Computed values

HISS run on near-interface oxygen vacancy in a-SiO2/a-InGaZnO4, structural model 2, 0.4 Å into the amorphous SiO2 from interface 1 (remark: one site in one model; a metastable level in HSE06; includes a wider rearrangement of the stack; the same calculation in HSE06 missed its lab check) finished: E_t − E_v (+2/+1), a-InGaZnO4 = 2.26 eV, E_t − E_v (+1/0), a-InGaZnO4 = 1.96 eV